Compound  Symmetry  measured  Method  Remark  Formation energy [eV atom⁻¹]
EuGe2-type calcium disilicide  -  CaSi2 (R-3m): formation enthalpy = -151.04 kJ/mol  DFT-PBEsol  -  -0.41
RuAgCu2  I-4m2  -  DFT-PBEsol  -  0.46
BeZnS2  P-4m2  -  DFT (LDA)  -  -1.02
PbGaSiH  P3m1  -  DFT-PBE  -  0.27
TlSe-type thallium indium disulfide  -  -  PET-MAD-S 1.6 (machine-learned potential)  -  -0.72
δ-Al3Ni2  -  formation enthalpy = -282.6 kJ/mol, or -0.5858 eV/atom (δ)  DFT-r2SCAN  -  -0.64
CaMo2As2  I4/mmm  -  vdW-DF  -  -0.38
GaAlSb2  R-3m  -  DFT-PBEsol  -  0.03
NiRhAl2  P4/mmm  -  BLYP  -  -0.84
InBPSb  P3m1  -  LAK  -  0.03
HfSiC2  P-4m2  -  SCAN  doubtful: it includes the strain energy of another functional's geometry  -0.08
Lu2HfB6  R-3m  -  PET-OMAD-S (machine-learned potential)  -  -0.76